DFT results

atomic O adsorbed on 4H-SiC(0001), with one H on each top Si atom, coverage 1.02 per nm² by r2SCAN+rVV10 (remark: not checked against measurements; at best metastable, as a reacted form is lower in r2SCAN+rVV10; a bond of the surface opens) → energy of adsorption, negative when adsorption is favorable -3.29 eV, adsorption energy relative to ½ O₂ -0.46 eV
amorphous InGaZnO4, O atom (neighbours Ga at 1.86 Å (which has 5 O), Ga at 1.88 Å (4 O), In at 2.31 Å (4 O), In at 2.42 Å (6 O); 3.77 Å from the defect) at an O vacancy (charge 0; the missing O was bonded to 3 In and 1 Zn; nearest metals In at 1.7 Å, Zn at 1.7 Å, In at 2.3 Å, In at 2.6 Å and Ga at 3.6 Å) by HSE06 ΔSCF on r2SCAN geometries (remark: not checked against measurements; a learned potential made the glass) → oxygen 1s core-level binding energy minus its mean value in the film without defects 0.27 eV
clean Si-Co-Si trilayer-terminated CoSi₂(111), Si atom (bonded to O and 3 C) of intact adsorbed SiMe3(OMe), coverage 0.91 per nm² by RPBE ΔSCF on r2SCAN+rVV10 geometries (remark: its lab check passed, but had no case like this; the hole is probably overscreened in this small cell) → Si 2p3/2 core-level binding energy relative to EF (calibrated against one experimental peak) 101.55 eV, Si 2p3/2 chemical shift referenced to the substrate's own Si 2p3/2 line 2.06 eV
non-crystalline HfO₂ with 6.7 surface OH groups per square nanometer, tetrakis(tert-butoxo)hafnium adsorbed on a full inhibitor layer of ethanol (bound by EtOH + OH* → C2H5O* + H2O; 5.9 per nm²), 1.19 nm² cell by rev-vdW-DF2//r2SCAN+rVV10 (remark: not checked against measurements; crowded by its periodic images; one patch of a glass that a learned potential made) → non-dissociative adsorption energy (negative if bound) -0.92 eV
aqueous C₃H₃O₄⁻ ion, singlet, closed by a hydrogen bond from an acidic OH to another of its oxygens, protonated at carboxyl O; ligand, in any protonation state: malonate by ωB97M-V/SMD//B3LYP-D4 with no outer waters → highest occupied MO energy -9.789 eV, E_LUMO (possibly a diffuse state) 1.020 eV, Gibbs energy of solvation in a continuum solvent -244.1 kJ/mol, electric dipole moment with respect to the center of mass 2.48 D
Mn at the Σ5 [001] symmetric tilt grain boundary with (210) boundary plane in fcc Ir, 1.21 solute atoms per nm² by PBEsol (remark: the same calculation in r2SCAN missed its lab check; the functionals disagree on the sign) → most negative segregation energy among the sites, from the most stable site in bulk Ir (negative = attractive) 0.23 eV
gas-phase dissociation SiMe3Et → SiMe3 + C2H5 by CCSD(T)//ωB97X-D3(BJ) (remark: not checked against measurements) → energy required to break the bond at T = 0 K 3.78 eV
non-crystalline Al₂O₃ with 7.2 surface OH groups per square nanometer, reaction [C6H5S]* + MoO2Cl2 → Cl* + [C6H5S]MoO2Cl at a full inhibitor layer of benzenethiol (bound by PhSH + OH* → C6H5S* + H2O; 2.7 per nm²), less one molecule per cell,, 1.11 nm² cell, gas at 10 Pa by transition-state theory on HSE06-D3(BJ)//r2SCAN+rVV10 (remark: not checked against measurements; from a constrained structure, not a true saddle; one patch of a glass that a learned potential made; the slab has a lower form; the true top may be higher; with estimated vibrations) → log10(r_net / s⁻¹) per site at 250 °C, competing reactions neglected 4.2, log10(r_net / s⁻¹) per site at 400 °C, competing reactions neglected 3.8, log10(r_net / s⁻¹) per site at 550 °C, competing reactions neglected 3.2
polar orthorhombic (Pca21) Hf0.5Zr0.5O2 with La on 6.25% of the cation sites and compensating vacancies on 1.56% of the O sites, (001) film at -2% biaxial strain, one quasi-random Hf15Zr15La2O63 cell, single domain, axis 1 the long one and 3 along the polarization as counted from fluorite by r²SCAN (remark: not checked against measurements) → second-order elastic constant C44 86 GPa, second-order elastic constant C55 83 GPa, second-order elastic constant C66 127 GPa
SiO₂(101) (α-cristobalite, single SiOH: 4.9 nm⁻²), C atom (in C6H17HfN2O2; bonded to 2 H, N and C; one of 2 alike) of the adsorbed product of the step O-Hf(NEtMe)3* + H2O2 → O-Hf(NEtMe)2(OOH)* + HNEtMe (earlier: Hf(NEtMe)4 binds at O-H and loses NEtMe as HNEtMe), coverage 0.61 per nm² by PBEsol ΔSCF on r2SCAN+rVV10 geometries (remark: not checked against measurements; the product may have lower forms) → carbon 1s core-electron binding energy shift (ΔCEBE) from C bonded to 2 H, N and C in gaseous tetrakis(ethylmethylamino)hafnium -0.22 eV
periclase (MgO), substitutional Cu on the Mg site, in its lowest form at each charge by r²SCAN (remark: not checked against measurements) → charge-state transition level (0/-) referenced to the VBM 3.09 eV, shift per unit pressure of the (0/-1) defect level measured from the valence band edge, ET − EV 25 meV/GPa, pressure coefficient of EC − ε(0/-1) 36 meV/GPa
Fe adatom on free-standing graphene with a divacancy, where it lands, in a periodic sheet of 70 atoms by r2SCAN+rVV10 → work function of the atom-bearing side 4.37 eV
dissociative electron ionisation of an isolated WO₂(OH)₂ molecule into WO(OH)₂⁺, atomic oxygen and 2 outgoing electrons by PBE0-D3(BJ)//ωB97X-D3(BJ) (remark: not checked against measurements) → thermochemical threshold Eth(0 K) 14.76 eV
wurtzite AlN with 4.17% Be and 4.17% Si on the cation sublattice, stress-free, one quasi-random Al44Be2Si2N48 cell by r²SCAN → static dielectric constant perpendicular to c at fixed strain 7.97, c-axis static dielectric constant, strain-clamped 9.38
[1-10] symmetric tilt grain boundary Σ67(337) in FCC Ag by r²SCAN (remark: not checked against measurements) → perfect-crystal cleavage energy for the planes of the boundary 2.10 J/m^2
bare Cu(111) versus hydroxylated monoclinic ZrO₂(-111), with 4.5 bridging OH per nm², initial uptake of HfCl4 after the inhibitor trimethoxy(propyl)silane (100 Pa; a full layer wherever it stays), precursor at 10 Pa by transition-state theory on optB88-vdW//r2SCAN+rVV10 (no better than guessing on published processes) (remark: r2SCAN+rVV10 missed its lab check on sticking probabilities; first steps on ideal surfaces, not a film's selectivity; the limits are for a further step that takes 1 s or no time; this approach missed its lab check on selectivity; uptake on ZrO2 may be too low) → log10 uptake-rate ratio, Cu(111) over ZrO₂, at 150 °C (lower bound) 5.5, log10 uptake-rate ratio, Cu(111) over ZrO₂, at 250 °C (lower bound) 2.4, log10 uptake-rate ratio, Cu(111) over ZrO₂, at 350 °C (lower bound) 0.3, upper limit of log10 of the uptake rate on Cu(111) over that on ZrO₂ at 150 °C 13.6, upper limit of log10 of the uptake rate on Cu(111) over that on ZrO₂ at 250 °C 12.0, upper limit of log10 of the uptake rate on Cu(111) over that on ZrO₂ at 350 °C 10.9